Computed values

GdTe2 (P4/nmm) by GGA-PBEsol => magnetic moment per atom 2.31 Bohr magnetons per atom